Simulation summary

crystal, space group, case, method, remark, net moment [μB/atom]
WRhCoCu, F-43m, -, LDA, doubtful, 0.00
Cd2FeHgTe4, #25, +0.75% axial strain in the [010] direction, r²SCAN, -, 0.00
Tl2RhF6, #225, -3% axial strain in the [110] direction, HSE, -, 0.11
Mn2O3, #148, "-3% equibiaxial strain in (0001), other strain components zero", SCAN+rVV10, -, 1.60
Cu2CrGaO4, #164, spin-parallel state, HSE, -, 0.38
Ag4Ni4Bi, I4/mmm, -, GGA-PBEsol, -, 0.02
TaVSn2Se8, #2, -, r2SCAN+rVV10, -, 0.15
TaFe, #221, spin-parallel state, HSE, -, 0.49